DFT (r2SCAN) run on 4H-silicon carbide, oxygen-vacancy pair (Oᵢ–v_{Si}), at a hexagonal (h) Si lattice site, total spin moment 1 μB in the +1 charge state and 0 μB in the 0 charge state (remark: the same atoms are lower as another defect; the spin is unsure; may be a broken-symmetry spin state; this method missed its lab check) finished: ε(+1/0) − Ev = 0.24 eV, Ec − ε(+1/0) = 2.36 eV
hybrid DFT (HSE06) run on cassiterite (tin dioxide), manganese incorporated on the tin sublattice, total magnetic moment 4 μB for q = +1 and 3 μB for q = 0 finished: ε(+1/0) − Ev = 0.29 eV, Ec − ε(+1/0) = 2.57 eV
DFT (r2SCAN) run on diamond cubic silicon, boron-gold pair (B_{Si}–Au_{Si}), total magnetic moment 2 μB for q = 0 and 3 μB for q = -1 (remark: the spin is unsure; the pair isn't bound at some charges; this method missed its lab check) finished: ε(0/-1) − Ev = 0.42 eV, Ec − ε(0/-1) = 0.36 eV
r²SCAN with HSE06 band edges run on Al₇BN₈ (#8), argon interstitial, atomically ordered alloy (remark: the carriers may be the host's own; a lower state may be missing; the guest may have taken a host atom's site; an unsure finite-size correction; the host's gap may be too narrow) finished: ε(+3/+2) − Ev = 1.20 eV, Ec − ε(+3/+2) = 3.89 eV
DFT (r2SCAN) run on cubic indium phosphide (#216), sodium incorporated on the indium sublattice, total magnetic moment 1 μB for q = -1 and 0 μB for q = -2 (remark: this method missed its lab check) finished: ε(-1/-2) − Ev = 0.36 eV, Ec − ε(-1/-2) = 0.68 eV
DD-r²SCAN run on cubic zinc telluride, antimony incorporated on the zinc sublattice, total magnetic moment 1 μB for q = +2 and 0 μB for q = +1 finished: ε(+2/+1) − Ev = 0.19 eV, Ec − ε(+2/+1) = 2.30 eV
HISS run on zinc-blende boron arsenide, titanium incorporated on the boron sublattice, total magnetic moment 0 μB for q = +1 and 1 μB for q = 0, metastable configuration at q = +1 (remark: this method missed its lab check) finished: ε(+1/0) − Ev = 0.25 eV, Ec − ε(+1/0) = 1.90 eV
HISS run on boron nitride (BN) (#216), chromium incorporated on the boron sublattice, total magnetic moment 2 μB for q = +1 and 3 μB for q = 0 (remark: this method missed its lab check) finished: ε(+1/0) − Ev = 2.94 eV, Ec − ε(+1/0) = 3.71 eV
r²SCAN+rVV10 run on an adatom of Cl on the Se face on free-standing monolayer WSSe (Janus 2H) (remark: such values missed their lab check) finished: ε(0/-1) − Ev = 0.61 eV, Ec − ε(0/-1) = 1.24 eV, ε(0/-1) − E_vac = -5.06 eV
HSE06 on r²SCAN geometries run on one Ti interstitial in carbon-doped oxide (SiCOH) with one in four bridges being CH₂, averaged over cells with only the lowest-energy site of each counted (remark: not checked against measurements; the glass is a bond-switching model) finished: ε(+3/+2) − Ev = 0.03 eV, ε(+2/+1) − Ev = 2.46 eV, ε(+1/0) − Ev = 3.84 eV
hybrid DFT (HSE06) run on rhombohedral bismuth telluride, antimony incorporated on the tellurium sublattice, Wyckoff position 6c, coordinated by 3 Bi and 2 Te at 3.36 Å on average (remark: spin-orbit coupling matters here, and is left out; a charge may not be stable; this method missed its lab check) finished: ε(+1/-1) − Ev = 0.11 eV, Ec − ε(+1/-1) = 0.75 eV
DD-PBE0 on r²SCAN geometries run on single Rh interstitial in low-density amorphous SiO₂, averaged over cells with only the lowest-energy site of each counted (remark: not checked against measurements; the glass is a bond-switching model) finished: ε(+2/+1) − Ev = 3.18 eV, ε(+1/0) − Ev = 7.07 eV, ε(0/-1) − Ev = 8.25 eV
DFT (r2SCAN) run on beta-silicon nitride, oxygen-phosphorus pair (Oᵢ–P_{Si}), total magnetic moment 0 μB for q = +1 and 1 μB for q = 0, metastable configuration at q = +1 (remark: it has rearranged away from the named sites; the pair isn't bound at some charges; one charge would lose its carrier to a band; this method missed its lab check) finished: ε(+1/0) − Ev = -0.32 eV, Ec − ε(+1/0) = 5.31 eV
hybrid DFT (HSE06) run on B1 lead sulfide, silicon interstitial (remark: a lower state may be missing; spin-orbit coupling matters here, and is left out; this method missed its lab check) finished: ε(+4/+2) − Ev = 0.63 eV, Ec − ε(+4/+2) = 0.18 eV
hybrid DFT (HSE06) run on alpha-quartz SiO2 (P3221), Tc on Si's site, net spin 2 μB at charge +1 and 1 μB at charge 0 (remark: the spin is unsure) finished: ε(+1/0) − Ev = 3.43 eV, Ec − ε(+1/0) = 4.39 eV
G0W0@r²SCAN + r²SCAN relaxation energies run on Zn₄SeS₃ (#215), cerium incorporated on the zinc sublattice, atomically ordered alloy (remark: less sure for a partly filled d or f shell; a charge may not be stable; the host's gap may be too narrow; a doubtful quasiparticle; not converged with the cell's size; not checked against measurements) finished: ε(+2/+1) − Ev = 0.29 eV